formula	space group	method	energy of mixing from Si and Ge in the C2/m structure [meV/atom]
monoclinic Ge$_{3}$Si$_{5}$	Cm, #8	Tersoff (force field)	-3.03
monoclinic Ge$_{3}$Si	Cm, #8	Tersoff (force field)	-5.4